ZrTiSi2 (Pmc21) / DFT-LDA (remark: doubtful: it includes the strain energy of another functional's geometry) / formation enthalpy: -0.89 eV per atom
In2Ga2AlP5 (Cm, No. 8) / PET-OMat-S (machine-learned potential) / formation enthalpy: -0.37 eV per atom
CdZn4S5 (R3m, No. 160) / r²SCAN (remark: doubtful: it includes the strain energy of another functional's geometry) / formation enthalpy: -0.94 eV per atom
Mn4CoNi3Al4Si4 (P-43m, No. 215) / r²SCAN / formation enthalpy: -0.35 eV per atom
Al2In2Sb3N (Cmm2, No. 35) / GGA-PBE / formation enthalpy: -0.03 eV per atom
HfO2 (P42/nmc) / MACE-MPA-0 (machine-learned potential) / formation enthalpy: -3.69 eV per atom; vs measured: HfO2 (phase not stated): formation enthalpy -271 kcal/mol (298 K)
Sb4Se3Te3 (Pmn21, No. 31), sheet, number of layers: 1 / PET-MAD-S 1.6+D3(BJ) (machine-learned potential) / formation enthalpy: -0.12 eV per atom
Li2TaNbO6 (C2, No. 5) / r²SCAN (remark: doubtful: it includes the strain energy of another functional's geometry) / formation enthalpy: -2.81 eV per atom
Ru2PtNi (Cm, No. 8) / MACE-MPA-0 (machine-learned potential) / formation enthalpy: 0.06 eV per atom
K2Ga3 (I4/mmm, No. 139) / DFT-LDA / formation enthalpy: -0.19 eV per atom
Ga2Al2N3P (P3m1, No. 156) / MACE-MPA-0 (machine-learned potential) / formation enthalpy: -0.75 eV per atom
MoWCSi (P31m) / GGA-PBEsol / formation enthalpy: -0.11 eV per atom
Sn2S3Se (Imm2, No. 44) / LAK (remark: doubtful: it includes the strain energy of another functional's geometry) / formation enthalpy: -0.46 eV per atom
HfTi3O8 (C222, No. 21) / LAK (remark: doubtful: it includes the strain energy of another functional's geometry) / formation enthalpy: -3.54 eV per atom
CdZnO2 (Cmmm) / r²SCAN / formation enthalpy: -1.36 eV per atom
Hf3ZrSi4C8 (Cm, No. 8) / GGA-PBEsol / formation enthalpy: -0.07 eV per atom
LiFeN (P63mc, No. 186) / GGA-PBEsol / formation enthalpy: -0.40 eV per atom
AlN / MACE-MPA-0 (machine-learned potential) / formation enthalpy: -1.46 eV per atom; vs measured: formation enthalpy -318 kJ/mol, or -1.648 eV/atom (hexagonal, 298 K)
Mg3CdZn4O8 (P3m1, No. 156) / MACE-MPA-0+D3(BJ) (machine-learned potential) / formation enthalpy: -1.99 eV per atom
Ti2HfCN2 (P3m1, No. 156) / MS2 (remark: doubtful: it includes the strain energy of another functional's geometry) / formation enthalpy: -1.53 eV per atom
TaSe2 (P63/mmc, No. 194) / DFT-LDA / formation enthalpy: -0.83 eV per atom
TiVO4 (Cmcm) / DFT-LDA (remark: doubtful) / formation enthalpy: -3.01 eV per atom
Hf2ZrS6 (C2/m, No. 12), sheet, number of layers: 1 / PBE+D3(BJ) / formation enthalpy: -1.60 eV per atom
CaMgHfGe2 (Cmmm, No. 65) / PET-OMat-S (machine-learned potential) / formation enthalpy: -0.47 eV per atom
TiSnO4 (P21/c, No. 14) / LAK (remark: doubtful: it includes the strain energy of another functional's geometry) / formation enthalpy: -2.55 eV per atom
WN (P63mc, No. 186) / PET-OMAD-S (machine-learned potential) / formation enthalpy: -0.25 eV per atom; vs measured: WN (δ, WC-type, P-6m2): formation enthalpy -24.5 kJ/mol (298 K)
Ge2AsP (Cm, No. 8), sheet, number of layers: 1 / PBE+D3(BJ) / formation enthalpy: 0.08 eV per atom
NiSi2 (Fm-3m) / DFT-LDA (remark: doubtful: it includes the strain energy of another functional's geometry) / formation enthalpy: -0.44 eV per atom; vs measured: formation enthalpy -94.2 kJ/mol, or -0.325 eV/atom (298 K)
Rb2PdTe2 (Immm, No. 71) / optB88-vdW (remark: doubtful: it includes the strain energy of another functional's geometry) / formation enthalpy: -0.79 eV per atom
Hf2Te3Se (P3m1, No. 156) / PBE+D3(BJ) / formation enthalpy: -0.94 eV per atom
BaPbSr2Sn4O12 (P4/mmm, No. 123) / MACE-MPA-0 (machine-learned potential) / formation enthalpy: -2.13 eV per atom
Sn2SSe3 (Cm, No. 8) / PBEsol+D3 (remark: doubtful: it includes the strain energy of another functional's geometry) / formation enthalpy: -0.43 eV per atom